First-principles data

When rhombohedral RhCo3Pt in R3m (-0.8% isotropic strain within the (0001) plane) is calculated with PBEsol, the ε_⊥ (normal to the (0001) plane) is 0.489 %.
We ran TPSS on hexagonal ordered HfTa0.5Nb0.5N2 in P-6m2 (P-6m2 atomic arrangement with 20% mixed pairs) (remark: doubtful: it includes the strain energy of another functional's geometry) and found that its energy measured from that of the P3m1 ordering with an unlike-pair fraction of 20% is 5.691 meV per atom.